First-principles data

We ran r2SCAN on LaIrIn2 (space group Cmcm, No. 63) and found that its N(E) within ~0.4 eV of EF is 0.485 states/eV per atom. We ran r2SCAN on Al2P (space group C2/m, No. 12) and found that its N(E) within ~0.4 eV of EF is 0.375 states/eV per atom. When Ti2CoAl8 (space group P4/mmm, No. 123) (at the lattice parameters of Zr2CoAl8) is calculated with r2SCAN, the N(E) within ~0.4 eV of EF is 0.464 states/eV per atom. We ran r2SCAN on Sr2Au2Sn (space group C2/m, No. 12) and found that its N(E) within ~0.4 eV of EF is 0.290 states/eV per atom and its largest normal-mode wavenumber at the simulation cell's Brillouin-zone center is 139.2 cm^-1.